Computed values

Calculations on the reaction of H₂O₂ with GeCl₂(OH)–OGeH₃ (model compound for GeO₂) in water that cleaves the Ge–O linkage but not the reagent's O–O bond (plus 3 explicit H2O, etchant conc. 1 M, proceeding associatively) with ωB97M-V/C-PCM//B3LYP-D4 (remark: this method missed its lab check) yield a largest free energy barrier at 25 °C measured from the reactants or any preceding minimum of 51.3 kJ mol⁻¹ and a log10 of the per-bond transition state theory rate in s⁻¹ at 25 °C in 1 M etchant of 3.8.
With r2SCAN ΔSCF on r2SCAN+rVV10 geometries, we obtain for an N atom (in C10H23MoN3; bonded to C and Mo; accepting an H bond from O; one of 2 alike) of the adsorbed product of the step O-Mo(NtBu)2(NMe2)* + O → O-Mo(NtBu)2(NMeCH2)* + OH (earlier: Mo(NtBu)2(NMe2)2 binds at O-H and loses NMe2 as HNMe2) on SiO₂(101) (α-cristobalite, single SiOH: 4.9 nm⁻²) (adsorbed at an areal density of 0.61/nm²) (remark: its lab check passed, but had no case like this; the product may have lower forms) a N 1s BE (vs. E_vac of the adsorbate-free surface, one-point calibration to experiment) of 402.64 eV.